Calculations on a Zn atom (bonded to 3 O and 1 H; to 4 O without the defect; 1.74 Å from the defect) at interstitial H (charge -1; as H on metal; nearest metals Zn at 1.6 Å, Zn at 1.7 Å, In at 2.3 Å, Ga at 3.3 Å and Zn at 3.5 Å) in a-InGaZnO4 at a low density of 5.53 g/cm³ with LAK on r2SCAN geometries (remark: such values missed their lab check; a learned potential made the glass; usually not the lowest form at this charge) yield a ⁶⁷Zn quadrupole coupling C_Q (eQV_zz/h) of 38.5 MHz.